Q: What does ωB97X-D3(BJ) give for gaseous Ti(OMe)3(SMe)⁻ (doublet, anion of: (methanethiolato)trimethoxotitanium)?
A: The widest O–Ti–S angle is 106 deg.